Computed values

Calculations on Si at infinite dilution in NiCu7 (space group Fm-3m, cubic) with r2SCAN (remark: it replaces Cu) yield a solution enthalpy at the solid solubility limit of 0.99 eV and a volume change of the host lattice of 0.2 Å³ per solute atom.
Calculations on a Si substitutional on Zr (SiZr) in polar orthorhombic ZrO2 (at the chemical potential limit most favorable to the defect) with r²SCAN with HSE06 band edges (remark: further charges may be stable) yield a formation energy (E_F = E_g/2) of 2.84 eV.